First-principles data

- tetragonal MgSc2Mn (space group #123): PBEsol average volume per atom 19.3 A^3/atom